GeSe2 (amorphous), one NH3 molecule | rev-vdW-DF2 on r²SCAN+rVV10 geometries (remark: not checked against measurements; a learned potential made the glass; in some cells a lower path may be missing, or counted from a lower form of the glass, or the top is approximate, as no saddle converged, or one of the path's saddles is unconfirmed, so the barrier may be too low) | barrier to diffusion (highest point of the easiest path through the glass, relative to the lowest site, median over 5 cells) 0.93 eV